Calculated properties

DFT (LDA) predicts that CaTiO3 perovskite ((111) film at +2% biaxial strain, space group Pc, pseudocubic axes a ≤ b ≤ c, single domain at 0 K and fixed strain) (remark: the same calculation in r2SCAN+rVV10 missed its lab check; the cell is polar, so this may be a frozen ferroelectric's response; r2SCAN+rVV10 overestimates undoped CaTiO3's permittivity) has an average static permittivity ⟨ε_s⟩ of 243, a static out-of-plane permittivity of 232, a static dielectric constant ε_0 in the a direction of 256, a b-axis static dielectric constant of 256 and an ε_c(0) of 218. harmonic transition-state theory on r²SCAN+rVV10//rev-vdW-DF2 gives splitting of WO(CH3)Cl3* into co-products WOCl3* and CH3* on the (110) face of tungsten (remark: the same calculation in rev-vdW-DF2 missed its lab check on barriers; no saddle, as the path falls straight to the products; further bonds break past the saddle) a lg(k_fwd/s⁻¹) at 200 °C of 12.7, a lg(k_fwd/s⁻¹) at 300 °C of 12.8, a lg(k_fwd/s⁻¹) at 400 °C of 12.9 and a log10 of the reverse rate coefficient in s⁻¹ per surface site at 300 °C, for unit coverages of the reacting species of 2.1. LAK on r²SCAN geometries gives 3C-SiC:Ga (F-43m, 1.56% of Si sites, [Ga] = 7.6×10²⁰ cm⁻³) (periodic array of neutral dopants, at the undoped r2SCAN lattice, no spin-orbit coupling) (remark: the same calculation in HSE06 missed its lab check) a computed bandgap shift of the undoped host with the same number of holes and a uniform compensating background of 0.021 eV, an optical mass of the pristine host at the same hole density with compensating jellium of 0.693 mₑ and an unscreened plasma energy of the undoped host at the same hole concentration with a jellium background of 1.23 eV. rev-vdW-DF2//r²SCAN+rVV10 gives the reaction PH3(g) → PH2* + H* (dissociative adsorption) at the two atoms of one dimer (bare Si and bare Si) on clean Si(001)-2×1, strained by −3.0% in its plane (2.22 nm² cell) (remark: r2SCAN+rVV10 missed its lab check on barriers) an activation barrier relative to the adsorbed state of 0.75 eV, an energy of the transition state above the separated reactants of -0.38 eV and an energy barrier of the reverse step of 1.69 eV. transition-state theory on r²SCAN+rVV10 gives the reaction Hf(NO3)4 → HfN4O12* (scission of its N-O bond) on Mo(110) (clean surface) (1.12 nm² cell, gas at 10 Pa) (remark: this method missed its lab check on sticking probabilities; a lower, reacted state exists; an upper limit; no saddle was found) a log10 of the reaction probability per surface collision at 250 °C of 0.0. r²SCAN+rVV10 gives the reaction Ru(acac)2(CO)2 → Ru(acac)2(CO)* + CO (Ru(acac)2(CO)2 = bis(acetylacetonato)dicarbonylruthenium) at a full inhibitor layer of bis(dimethylamino)dimethylsilane (bound by SiMe2(NMe2)2 + H* → SiC4H12N* + C2H7N; 2.1 per nm²), less one molecule per cell, on amorphous SiO2 surface with an OH density of 4.1 nm⁻² (1.45 nm² cell) (remark: an unconfirmed saddle; one patch of a glass that a learned potential made; the reference layer relaxed to a lower form; the slab has a lower form) a reacting Ru-O distance at the transition state of 3.21 angstrom and a reacting Ru-C distance at the transition state of 3.50 angstrom. r²SCAN+rVV10 predicts that monoclinic (P21/c) ZrO2 with Si on 18.8% of the cation sites (stress-free, one quasi-random Zr26Si6O64 cell) (remark: not checked against measurements; the monoclinic phase is strongly distorted; a more distorted form of the stress-free monoclinic phase is lower) has a mean optical dielectric constant of 4.64. r²SCAN + T-matrix and Boltzmann transport predicts that the Fe_{i} defect in AlN (charge +2, no free-carrier scattering, averaged over directions) (remark: this method missed its lab check on dopants that give free carriers; the defect's scattering is probably a little low) has a critical defect concentration for a 10% drop in κ_L at room temperature of 8.1e+18 cm⁻³ and a critical defect concentration for a 50% drop in κ_L at room temperature of 9.9e+19 cm⁻³. r²SCAN+rVV10//rev-vdW-DF2 gives the reaction AlH2(acac)* → AlH(acac)* + H* on Cu(111) (acac: acetylacetonate) (remark: the same calculation in rev-vdW-DF2 missed its lab check; the saddle is mainly another motion than the bond's breaking; further bonds break past the saddle) a forward activation barrier from the adsorbed reactant of 0.16 eV and a transition-state energy referenced to the vapour-phase reactant of -1.74 eV. HSE06 on r²SCAN geometries gives an O atom (bonded to 2 In and 1 Ga at 1.85 to 2.26 Å) in amorphous In-Ga-Zn oxide (In:Ga:Zn = 2:2:1) (defect-free, quenched sample 4) (remark: such values missed their lab check; a learned potential made the glass) a ¹⁷O quadrupolar coupling constant C_Q of 5.24 MHz. hybrid DFT (HSE06) predicts that the N_{O}–N_{O} center in monoclinic HfO2 (charge +3, spin 1/2, on the O site with 3 Hf at a mean 2.08 Å and the O site with 3 Hf at a mean 2.08 Å, about C1 symmetry, nucleus: O with 4 Hf at 2.14 to 2.26 Å, 2.98 Å from the atom with the most spin) has an isotropic hyperfine parameter a for ¹⁷O of -2.82 MHz, a ¹⁷O dipolar hyperfine coupling T (A∥ = a_iso + 2T) of -2.14 MHz, an electric quadrupole interaction constant eQV_zz/h of O-17 of -0.54 MHz, an electric field gradient asymmetry parameter of 0.72, a net spin within the atom's Voronoi cell of 0.013 electrons and an integrated p spin density inside the atomic PAW sphere of 0.009 electrons. DFT (r2SCAN) predicts that monoclinic (P21/c) Hf0.5Zr0.5O2 with Ge on 3.12% of the cation sites and uncompensated vacancies on 3.12% of the O sites (stress-free, one quasi-random Zr16Hf15GeO62 cell) (remark: not checked against measurements) has an energy relative to the polar o-phase (Pca2_1) of -55.1 meV per formula unit. optB88-vdW//rev-vdW-DF2 gives Magnéli phase O9V5 (remark: not checked against measurements; open d shells are described poorly without a U) a harmonic formation enthalpy at 298 K relative to solid V and gaseous O2 at 1 bar of -2.603 eV atom⁻¹. rev-vdW-DF2 predicts that CH2NH* dissociation to CH2N* + H* at the (10-15) surface of ruthenium (remark: this method missed its lab check) has a forward activation barrier from the adsorbed reactant of 1.12 eV and a transition-state energy referenced to the vapour-phase reactant of -1.23 eV. ωB97M-V/SMD//B3LYP-D4 gives the second intermediate in the aqueous cleavage of the Si-H bond of SiF3-H by water (3 further explicit waters, in pure water, associative path; at this point: adduct) a WBI(Si–H_leaving) of 0.83, an IAO charge on the central Si atom of 1.76 e, a leaving H atom charge (IAO) of -0.24 e and a bond order (Wiberg) of the new Si–O linkage of 0.67. r²SCAN-D4//ωB97X-D3(BJ) predicts that the gas-phase dissociative electron attachment e⁻ + ZnEtF → ZnEt + F⁻ (remark: not checked against measurements) has a thermochemical threshold E_th(0 K) of 2.15 eV.